bare Cu(111), surface Cu atom (bonded to H and 9 Cu; level with the adsorbate-free surface's top heavy atom; one of 3 alike) beside reacted SiH3(OH) (split into H3OSi (on Cu) and H (on Cu)), coverage 1.14 per nm² by r²SCAN ΔSCF on r²SCAN+rVV10 geometries (remark: its lab check passed, but had no case like this; other products may be lower) → Cu 2p3/2 binding energy (referenced to the Fermi level, calibrated to one measured line) 932.68 eV, ΔBE(Cu 2p3/2) vs. the substrate peak -0.12 eV, initial-state component of the Cu 2p3/2 binding energy shift with respect to the substrate line -0.19 eV, final-state component of the Cu 2p3/2 CLS (referenced to the substrate line) 0.07 eV